thionyl difluoride in Pmn2₁ by r2SCAN+rVV10 -> volume 16 Å3/atom